DFT results

Crystal; Space group; System; Method; Remark; Result
silicon; Fd3̄m, cubic; Ta_Si at the 60° perfect dislocation, Burgers vector 1/2⟨110⟩, line along ⟨110⟩, glide plane (111), core structure: glide set, with a 5/7 ring and its core atoms paired along the line, one defect per 15.4 Å of line; HSE06 on r2SCAN geometries; the same calculation in r2SCAN missed its lab check; "defect–dislocation interaction energy at E_F = E_g/2 above the VBM, attraction counted as positive, charge +1 at the core and 0 in bulk 1.84 eV; segregation energy to the dislocation for charge state +1, sign chosen so that positive means attraction 2.05 eV; segregation energy to the dislocation for charge state 0, sign chosen so that positive means attraction 1.72 eV"
indium phosphide; F4̄3m, cubic; Cd_In at the P core of the 90° Shockley partial dislocation, Burgers vector 1/6⟨112⟩, line along ⟨110⟩, glide plane (111), core structure: glide set, with the double-period reconstruction, one defect per 16.7 Å of line; HSE06 on r2SCAN geometries; "the same calculation in r2SCAN missed its lab check in Si; includes the potential of a charged line, which depends on the cell"; segregation energy to the dislocation for charge state -1, sign chosen so that positive means attraction 0.62 eV
silicon carbide; F4̄3m, cubic; In_Si substitutional defect at a 90° Shockley partial with Si core, Burgers vector 1/6⟨112⟩, line along ⟨110⟩, glide plane (111), core structure: glide set, with the double-period reconstruction, one defect per 12.3 Å of line; dielectric-dependent r2SCAN hybrid on r2SCAN geometries; the same calculation in r2SCAN missed its lab check in Si; defect–dislocation interaction energy at E_F = E_g/2 above the VBM, attraction counted as positive, charge +1 at the core and -1 in bulk 1.18 eV
boron arsenide; F4̄3m, cubic; Fe_B at the As core of the 30° Shockley partial dislocation, Burgers vector 1/6⟨112⟩, line along ⟨110⟩, glide plane (111), core structure: glide set, with its core atoms paired along the line, one defect per 13.5 Å of line; dielectric-dependent r2SCAN hybrid on r2SCAN geometries; "the same calculation in r2SCAN missed its lab check in Si; the core shifts or is rebuilt, so it depends on the defects' spacing; includes the potential of a charged line, which depends on the cell"; defect–dislocation interaction energy at E_F = E_g/2 above the VBM, attraction counted as positive, charge -2 at the core and -1 in bulk 1.54 eV
gallium arsenide; F4̄3m, cubic; Au substituting for Ga at the Ga core of an intrinsic (vacancy-type) Frank partial, 1/3⟨111⟩ partial dislocation, line along ⟨110⟩, fault in the (111) plane, core configuration of lowest energy found, periodic images of the defect 16.0 Å apart along the line; dielectric-dependent r2SCAN hybrid on r2SCAN geometries; the same calculation in r2SCAN missed its lab check in Si; defect–dislocation interaction energy at E_F = E_g/2 above the VBM, attraction counted as positive, charge 0 at the core and -1 in bulk 1.79 eV
gallium nitride; P6₃mc, hexagonal; boron on the gallium sublattice at a threading edge dislocation with b = 1/3⟨11-20⟩, Burgers vector 1/3⟨11-20⟩, line along [0001], glide plane (1-100), core structure: 5/7 ring, one defect per 10.4 Å of line; HSE06 on r2SCAN geometries; the same calculation in r2SCAN missed its lab check in Si; "defect–dislocation interaction energy, attraction counted as positive, Fermi energy 1.6 eV above the valence band edge 2.78 eV; defect–dislocation interaction energy, attraction counted as positive, Fermi energy 2.8 eV above the valence band edge 2.78 eV"
zinc sulfide; F4̄3m, cubic; S substituting for Zn at the core of the S-core 30° Shockley partial, Burgers vector 1/6⟨112⟩, line along ⟨110⟩, glide plane (111), core structure: glide set, unreconstructed, one defect per 15.2 Å of line; HSE06 on r2SCAN geometries; "the same calculation in r2SCAN missed its lab check in Si; the clean core has a lower form, which was corrected for; the core shifts or is rebuilt, so it depends on the defects' spacing"; "defect–dislocation interaction energy, attraction counted as positive, Fermi energy 1.42 eV above the valence band edge 1.78 eV; defect–dislocation interaction energy, attraction counted as positive, Fermi energy 3.14 eV above the valence band edge 0.22 eV"
tantalum; Im3̄m, cubic; C occupying an interstitial site at a ⟨100⟩ dislocation of edge character, slip vector ⟨100⟩ on (011), line sense along ⟨011⟩, one defect per 9.3 Å of dislocation length; PBEsol; the same calculation in r2SCAN missed its lab check; binding energy to the dislocation (positive = attractive) 1.03 eV
aluminum; Fm3̄m, cubic; substitutional Zr on the Al site at the 1/2⟨110⟩ 60° dislocation, b = 1/2⟨110⟩, line direction ⟨110⟩, slip plane (111), defect spacing of 8.5 Å along the line; r2SCAN on PBEsol geometries; this method missed its lab check; binding energy to the dislocation (positive = attractive) 0.37 eV
germanium; Fd3̄m, cubic; Se dopant on the Ge lattice site at the Shockley partial with 90° between its line and Burgers vector, Burgers vector 1/6⟨112⟩, line along ⟨110⟩, glide plane (111), core structure: glide set, with the double-period reconstruction, one defect per 16.1 Å of line; r2SCAN; this method missed its lab check in Si; "defect–dislocation interaction energy at E_F = E_g/2 above the VBM, attraction counted as positive, charge 0 at the core and +1 in bulk 1.13 eV; segregation energy to the dislocation for charge state 0, sign chosen so that positive means attraction 1.32 eV"
carbon; Fd3̄m, cubic; cobalt impurity on a carbon site at a pure-edge Lomer dislocation, Burgers vector 1/2⟨110⟩, line along ⟨110⟩, glide plane (001), core structure: 5/7 ring, one defect per 10.1 Å of line; dielectric-dependent r2SCAN hybrid on r2SCAN geometries; "the same calculation in r2SCAN missed its lab check in Si; the crystal between the cell's cores is strongly sheared"; defect–dislocation interaction energy at E_F = E_g/2 above the VBM, attraction counted as positive, charge -1 at the core and 0 in bulk 5.48 eV
gallium phosphide; F4̄3m, cubic; Si_P at the perfect screw dislocation, Burgers vector 1/2⟨110⟩, line along ⟨110⟩, core structure: glide set, reconstructed with a double period, one defect per 15.4 Å of line; HSE06 on r2SCAN geometries; the same calculation in r2SCAN missed its lab check in Si; "defect–dislocation interaction energy, attraction counted as positive, Fermi energy 0.4 eV above the valence band edge 1.45 eV; defect–dislocation interaction energy, attraction counted as positive, Fermi energy 1.74 eV above the valence band edge 0.76 eV"